Calculations on gaseous WCp2 (name: bis(cyclopentadienyl)tungsten) with r2SCAN-D4//ωB97X-D3(BJ) yield an adiabatic electron affinity of 0.35 eV. With ωB97M-V/SMD//B3LYP-D4, we obtain for Si–O bond cleavage in Si(OSiH$_{3}$)(OH)$_{2}$-OH (SiO$_{2}$ cluster model) by HO$_{2}$⁻ in aqueous solution with the anion's O–O bond left intact (explicit solvation by 3 further H2O, 1 mol dm⁻³ etchant, by an associative mechanism) (remark: this method missed its lab check) an electronic energy of the reactant complex relative to the separated reactants of -82.7 kJ/mol, an electronic energy of the first transition state relative to the separated reactants (Si-O forms) of -52.0 kJ/mol, an electronic energy of the intermediate relative to the separated reactants (adduct) of -72.9 kJ/mol, an electronic energy of the second transition state relative to the separated reactants (Si-O breaks and H transfer) of -20.8 kJ/mol and an electronic energy of the product complex relative to the separated reactants of -59.9 kJ/mol. With rev-vdW-DF2, we obtain for a single Mn atom adsorbed on bare Si(100) in the p(2×2) asymmetric-dimer reconstruction (remark: the same calculation in r2SCAN+rVV10 missed its lab check on metal adatoms; the adatom is metastable, as it's lower once it enters or rearranges the surface; functionals disagree on its spin) an adsorption energy from the free atom (negative if bound) of -2.834 eV. With DFT (r2SCAN), we obtain for the (N$_{\mathrm{Se}}$–P$_{\mathrm{Se}}$) defect complex in 2H-WSe$_{2}$ (2H polytype, at the measured lattice, charge 0, C1 symmetry, atom: the defect's P, with 3 W as neighbours) a single-atom (Einstein) wavenumber (stiffest axis, with all other atoms held) of 347 cm-1, a single-atom (Einstein) wavenumber (middle axis, with all other atoms held) of 332 cm-1 and a single-atom (Einstein) wavenumber (softest axis, with all other atoms held) of 329 cm-1. With ωB97M-V/SMD//B3LYP-D4, we obtain for aqueous etching of the Si–O linkage of the cluster Si(OH)$_{3}$-OC$_{2}$H$_{5}$, a model of deposited SiO$_{2}$, by HF (explicit solvation by 3 further H2O, 1 mol dm⁻³ etchant, by an associative mechanism) (remark: this method missed its lab check; the change with temperature is unreliable) a Gibbs energy barrier at 80 °C (largest rise from the reactants or any minimum reached first) of 76.7 kJ/mol and a log10 of the Eyring rate per bond in s⁻¹ (80 °C, 1 mol/L of etchant) of 1.5. With DFT (r2SCAN), we obtain for the Fe$_{\mathrm{Zr}}$ defect in monoclinic ZrO$_{2}$ (total magnetic moment 4 μB for q = 0 and 5 μB for q = -1) (remark: the spin is unsure; the host also self-traps holes; from an extrapolated curve; such barriers missed their lab check, and real ones can be far lower) a classical capture barrier from the configuration-coordinate curves (hole capture at charge -1) of 0.01 eV and a Marcus capture barrier (hole capture at charge -1) of 0.03 eV. With transition-state theory on RPBE//r2SCAN+rVV10, we obtain for the reaction N-H* + N-Si(NH2)3* → (N)2Si(NH2)2* + NH3 (condensation; following N-H* + SiCl4 → N-SiCl3* + HCl and then N-SiCl3* + NH3 → N-SiCl2(NH2)* + HCl and then N-SiCl2(NH2)* + NH3 → N-SiCl(NH2)2* + HCl and then N-SiCl(NH2)2* + NH3 → N-Si(NH2)3* + HCl; the grafted Si is bonded to one NH of the surface) on β-Si3N4(0001) with 6.0 NH2 and 6.0 NH per nm² (1.50 nm² cell) (remark: not checked against measurements; a higher saddle may lie on the way) a log10 of the rate constant of crossing the barrier in s⁻¹ (100 °C) of -21.4, a log10 of the rate constant of crossing the barrier in s⁻¹ (200 °C) of -14.4, a log10 of the rate constant of crossing the barrier in s⁻¹ (300 °C) of -9.9 and a log10 of the rate constant of crossing the barrier in s⁻¹ (400 °C) of -6.7. With ωB97X-D3(BJ), we obtain for the gas-phase protolysis Ta((CH3)3CN)(N(CH3)2)3 + (CH3)3CNH2 → Ta((CH3)3CNH)((CH3)3CN)(N(CH3)2)2 + HN(CH3)2 a reaction entropy at 298 K and 1 bar of -1.7 J/(mol K) and a zero-point contribution to the reaction enthalpy of -0.5 kJ/mol. With hybrid DFT (HSE06), we obtain for Bi on Y's site in cubic Y2O3 (Ia-3) (on the Y site with 6 O neighbours at a mean 2.28 Å, net spin 1 μB at charge -1 and 0 μB at charge -2, in a metastable form at charge -1) (remark: one charge is never the lowest (negative U); such barriers missed their lab check, and real ones can be far lower) a classical capture barrier from the configuration-coordinate curves (electron capture at charge -1) of 0.00 eV and a Marcus capture barrier (electron capture at charge -1) of 0.00 eV. Calculations on Ca on Ga's site next to Ge on Ga's site in beta-Ga2O3 (C2/m) (charge +1, spin 1/2, on the Ga site with 4 O at a mean 1.84 Å and the Ga site with 6 O at a mean 2.00 Å, about C1 symmetry, nucleus: O with 3 Ga at 1.84 to 1.96 Å, 2.81 Å from the atom with the most spin) with hybrid DFT (HSE06) yield an isotropic ¹⁷O hyperfine coupling a of -11.6 MHz, an axial ¹⁷O hyperfine coupling b (A∥ = a + 2b) of -9.67 MHz, a quadrupole coupling eQVzz/h of ¹⁷O of 4.33 MHz, a field-gradient asymmetry η of 0.48, a net spin on the atom (in its Voronoi cell) of 0.053 electrons and a net s spin on the atom (in its PAW sphere) of 0.002 electrons. With r2SCAN+rVV10, we obtain for the band of the wag of SiH2 bonded to two Si (mixed with the twist of SiH2 bonded to two Si; rock of SiH3 bonded to Si; one mode per cell) at the reacting site after the step Si2H6(g) → Si2H5* + H* (at the two atoms of one dimer (bare Si and bare Si)) on clean Si$_{0.5}$Ge$_{0.5}$(001)(2×1) (2.5 nm² surface cell) (remark: the product may have lower forms) a share of the named motion in the band of 52 %. Calculations on (CH$_{3}$)$_{3}$CNH$_{2}$(ads) → CH$_{3}$C(CH$_{2}$)(CH$_{3}$)NH$_{2}$(ads) + H(ads) on acetylacetonate-covered Ir(111) (3.1 ligands/nm²) (1.61 nm² cell, acac: acetylacetonate) with rev-vdW-DF2 (remark: this method missed its lab check on clean surfaces' barriers; the layer has a lower arrangement that the search missed; the layer rearranges into a higher form than its reference, and a lower one may exist; the search may have missed a lower arrangement of the layer; any barrier to entering the layer is left out) yield an energy of the transition state relative to the gas-phase reactant of 0.22 eV. Calculations on polar orthorhombic (Pca21) ZrO$_{2}$ with Nd on 6.25% of the cation sites and compensating vacancies on 1.56% of the O sites (polar-phase (001) in-plane lattice, ε$_{∥}$ = -2%, this phase in its lowest-energy epitaxial orientation, single quasirandom Zr$_{30}$Nd$_{2}$O$_{63}$ supercell) with HSE06 on r2SCAN+rVV10 geometries (remark: not checked against measurements; 4f levels left out) yield a calculated band gap (counting any defect levels) of 4.9 eV. Calculations on interstitial C next to a vacancy of Si in TiSi2 (Cmcm) (vacancy on the 4c Si site whose nearest neighbor is Si at 2.51 Å, in a hole beside the vacant site) with DFT (PBEsol) (remark: not checked against measurements) yield a formation energy relative to that of C on Si's site, at the 4c Si site whose nearest neighbor is Si at 2.51 Å of -0.31 eV, a formation energy relative to that of C's most stable site (extreme Ti-rich limit, where a native defect costs no energy) of 0.84 eV, a formation energy relative to that of C's most stable site (extreme Si-rich limit, where a native defect costs no energy) of 1.61 eV and a formation energy relative to that of C's most stable site (chemical potentials midway between their two extremes) of 0.84 eV. With r2SCAN+rVV10, we obtain for a Hf adatom on bare AlN(10$\bar{1}$0) (remark: this method missed its lab check on barriers; the adatom is metastable, as it's lower once it enters or rearranges the surface; assumes that the spin changes freely along the path) a hopping diffusion barrier in the easiest direction of 1.077 eV and a hopping diffusion barrier in the second easiest direction of 3.311 eV. Calculations on the reaction Al(CH$_{3}$)$_{3}$Br* + ZrBr$_{3}$* → Al(CH$_{3}$)$_{2}$Br* + Zr(CH$_{3}$)Br$_{3}$* on Al-terminated D023-ZrAl$_{3}$(110) with optB88-vdW//rev-vdW-DF2 (remark: this method puts whole depositions too far uphill) yield a reaction energy (each species adsorbed separately) of -0.95 eV. Calculations on an O vacancy with one H 2.5 Å away (charge 0; as H on metal; the missing O was bonded to 1 Ga and 2 Zn; the metals nearest to the vacant site are Ga at 1.6 Å, Zn at 1.7 Å, Zn at 2.3 Å, Ga at 3.2 Å and Ga at 3.4 Å) in amorphous Ga-Zn oxide (Ga:Zn = 1:1) with hybrid DFT (HSE06) (remark: not checked against measurements; a learned potential made the glass) yield an energy relative to the mean of the two neighbouring charge states (positive if this form is never stable) of 1.36 eV. Calculations on an O atom (bonded to 3 Hf at 2.02 to 2.15 Å; 0.5 Å from the defect's centre; 2.3 Å into the amorphous HfO2 from the interface) at an O vacancy (charge +2; 1.9 Å into the amorphous HfO2 from the interface) in a stack of amorphous HfO2 on amorphous InGaZnO4 with PBEsol ΔSCF on HSE06 geometries (remark: atoms' shifts narrowly missed their lab check; one small model of the interface; includes a wider rearrangement of the stack; atoms move off their sites; the defect has rebonded away from its first site) yield a core-level O 1s binding-energy shift (relative to the same atom without the defect) of 0.98 eV, an initial-state part of the O 1s shift (relative to the same atom without the defect) of 0.94 eV and a final-state (screening) part of the O 1s shift (relative to the same atom without the defect) of 0.04 eV. With harmonic transition-state theory on RPBE//rev-vdW-DF2, we obtain for the reaction MoH2Cp2* → MoH2(Cp)* + (Cp)* on Mo(110) precovered with 11.4 NH per nm² (supercell area of 1.75 nm²) (remark: it may split as it lands; may be too fast, as any rise to the separated fragments isn't counted; the reactant is unbound in this method, so this means little) a log10 of the forward rate constant in s⁻¹ (200 °C) of -15.2, a log10 of the forward rate constant in s⁻¹ (300 °C) of -10.4 and a log10 of the forward rate constant in s⁻¹ (400 °C) of -6.9. With PBEsol on r2SCAN+rVV10 geometries, we obtain for a shorted ferroelectric capacitor whose IrO$_{2}$(101) electrodes meet the P4mm PbZr$_{0.5}$Ti$_{0.5}$O$_{3}$(001) film with their O planes (11 cation planes thick, ending in PbO, ordered alloy, rutile IrO2 strained to fit the film, single domain) (remark: the same calculation in r2SCAN+rVV10 missed its lab check; the electrode is strained by up to 5.9%; an interface reacted; includes any change in the interface's bonding) a change in the electron barrier on polarization switching (pointing away from the electrode minus toward it) of 0.42 eV. Calculations on B1 MgO with 2 of its Mg atoms replaced by Y and 1 Mg site left vacant, in 16 formula units (lowest-energy configuration found, zero stress, space group C2, pseudocubic axes with a ≤ b ≤ c) with DFT (LDA) (remark: the same calculation in PBEsol on the r2SCAN+rVV10 structure missed its lab check) yield an optical permittivity along a of 3.38, an optical permittivity along b of 3.38 and an optical permittivity along c of 3.38. With PBEsol on HSE06 geometries, we obtain for the Au$_{\mathrm{In}}$ defect in bixbyite In$_{2}$O$_{3}$ (charge +1, spin 1/2, on the In site with 6 O at a mean 2.18 Å, about Ci symmetry, nucleus: In with 6 O at 2.12 to 2.27 Å, 3.38 Å from the atom with the most spin, mean of 2 alike) (remark: this charge is never the stable one; the isotropic part lacks core polarization) an isotropic ¹¹⁵In hyperfine coupling a of -40.2 MHz and an axial ¹¹⁵In hyperfine coupling b (A∥ = a + 2b) of 1.40 MHz. With LAK on r2SCAN geometries, we obtain for an In atom (bonded to 6 O at 2.01 to 2.37 Å) in amorphous InGaZnO_x (In/Ga/Zn molar ratio 2/3/1) (quenched sample no. 6, free of defects) (remark: such values missed their lab check, which had only other elements; a learned potential made the glass) a quadrupole coupling C_Q of ¹¹⁵In of -307 MHz. Calculations on the band of the Zn-O stretch of O bonded to Ga, In and Zn (mixed with the In-O stretch of O bonded to Ga, In and Zn; skeletal bend at Ga bonded to five O; one mode per cell) at the reacting site before the step O-H* + O-ZnEt* → (O)2Zn* + C2H6 (earlier: ZnEt2 binds at O-H and loses Et as C2H6) on InGaZnO$_{4}$ (amorphous, surface OH: 6.9 nm⁻²) (1.2 nm² surface cell) with r2SCAN+rVV10 (remark: not checked against measurements; one small patch, and a learned potential made the glass) yield an infrared intensity (per cell, field normal to the surface) of 92 km/mol. Calculations on an ordered monolayer of the sulfonic acid C8H18O3S (R-SO3H → RSO3* + ½ H2, R = octyl) on bare Ni(111) (3.21 molecules per nm², 1 per cell) with optB88-vdW on rev-vdW-DF2 geometries (remark: not checked against measurements; noisy by about 0.05 eV) yield a work function of the uncoated surface of 5.39 eV. With harmonic transition-state theory on rev-vdW-DF2, we obtain for dissociation of adsorbed CH$_{3}$C(CH$_{2}$)N into CH$_{2}$C(CH$_{2}$)N* and H* on Al-terminated NiAl(100) (remark: this method missed its lab check on barriers) a log10 of the forward rate constant in s⁻¹ (200 °C) of 4.8, a log10 of the forward rate constant in s⁻¹ (300 °C) of 6.1, a log10 of the forward rate constant in s⁻¹ (400 °C) of 7.1 and a log10 of the backward rate constant in s⁻¹ (300 °C, per site at unit coverages) of -2.5. With r2SCAN+rVV10 on r2SCAN geometries, we obtain for one extra Be atom in 7% F fluorosilicate glass (SiOF) (charge state 0, ground-state site in each structural model, averaged over models) (remark: not checked against measurements; the glass is a bond-switching model) a solution energy (against bulk Be) of 0.59 eV and a solution energy (against a free Be atom) of -3.29 eV. With hybrid DFT (HSE06), we obtain for HfO$_{2}$ in the tetragonal P42/nmc structure with Li replacing 6.25% of the cations, charge-balanced by vacancies on 4.69% of the O sites (fully relaxed Hf$_{30}$Li$_{2}$O$_{61}$ supercell, one special quasi-random structure) (remark: not checked against measurements; the tetragonal cell is distorted, and is tetragonal only on average) a mean optical permittivity of 4.27. Calculations on the gas-phase oxidative addition Pt(CH3)2(cod) + CH3CH2I → Pt(C2H5)(CH3)2(cod)I (cod: 1,5-cyclooctadiene) with ωB97M-V//ωB97X-D3(BJ) yield a Eckart tunneling factor at the highest transition state (100 °C) of 1.1, a Eckart tunneling factor at the highest transition state (200 °C) of 1, a Eckart tunneling factor at the highest transition state (300 °C) of 1 and a Eckart tunneling factor at the highest transition state (400 °C) of 1. With binary-encounter-Bethe (BEB) theory on G0W0 levels//ωB97X-D3(BJ), we obtain for gaseous Si(OMe)4 (name: tetramethoxysilane) (remark: not checked against measurements) an electron-impact ionization rate coefficient (Maxwellian electrons, kT = 2 eV) of 2.9e-16 m³/s, an electron-impact ionization rate coefficient (Maxwellian electrons, kT = 3 eV) of 2.9e-15 m³/s, an electron-impact ionization rate coefficient (Maxwellian electrons, kT = 5 eV) of 2.2e-14 m³/s and an electron-impact ionization rate coefficient (Maxwellian electrons, kT = 10 eV) of 1.3e-13 m³/s. With DFT (r2SCAN), we obtain for a Ga atom (bonded to 4 O; 2.19 Å from the defect) at an O vacancy (charge 0; the missing O was bonded to 3 Ga; nearest metals Ga at 1.5 Å, Ga at 1.9 Å, Ga at 2.2 Å, Ga at 3.1 Å and Zn at 3.4 Å) in amorphous Ga-Zn oxide (Ga:Zn = 2:1) (remark: not checked against measurements; a learned potential made the glass; includes a lasting rearrangement of the glass; with the core hole its sign may differ) an initial-state Ga 1s binding-energy shift (relative to its element's mean in the defect-free film) of 0.57 eV and an initial-state Ga 1s binding-energy shift (relative to the same atom without the defect) of -0.05 eV. Calculations on the formation of Ru(SiH$_{2}$ClO)ClF$_{4}$ from RuOF$_{4}$ and SiH$_{2}$Cl$_{2}$ via gas-phase addition with ωB97M-V on a saddle from the learned potential OrbMol-v2 (remark: not checked against measurements; DFT didn't confirm this saddle) yield a transition-state electronic energy relative to the separated reactants (triplet path) of 145.3 kJ/mol.